La₃Rh₂PdSn₃ (space group #189) by DFT (r2SCAN) -> absorption cross section per unit volume of a small sphere in water from 400 to 700 nm 13 μm²/μm³, absorption cross section per unit volume of a small sphere in water from 700 to 1350 nm 3.8 μm²/μm³
La₃Cu₄Ge₄ (space group #71) by DFT (r2SCAN) -> per-atom electron population of the occupied La(5d) states 2.2, mean energy of the filled lanthanum 5d states measured from the Fermi level -2.35 eV, per-atom electron population of the occupied La(4f) states 0.2, mean energy of the filled lanthanum 4f states measured from the Fermi level -1.78 eV, per-atom electron population of the occupied Cu(3d) states 9.7, mean energy of the filled copper 3d states measured from the Fermi level -3.25 eV
KCuF₆ (space group #12) by hybrid DFT (HSE06) -> calculated energy band gap 2.46 eV
Y₃CuAl₂ (space group #123) by DFT (r2SCAN) -> calculated energy band gap 0.00 eV